Computed values

C12H14N4O2 (space group P21/c, no. 14) by r²SCAN+rVV10 → m_e* (DOS) 5.2 m_0, effective density of states in the conduction band at 300 K 2.9e+20 cm^-3, energy offset of the second conduction band from the first 0.00 eV, hole effective mass 13 m_0, density of states effective mass of holes 10 m_0, valence band effective density of states N_v at 300 K 8.4e+20 cm^-3
K2Hg3F8 (space group C2/m) by r2SCAN → heat of formation -2.0 eV atom⁻¹
ScCoIrGa (space group F-43m) by r2SCAN → nearest-neighbour bond length d(Co–Ga) 2.65 Å, nearest-neighbour bond length d(Ir–Ga) 2.65 Å, nearest-neighbour bond length d(Sc–Co) 2.65 Å
BiCoIrO6 (space group P42nm, no. 102) by HSE06 → calculated electronic band gap 0.9 eV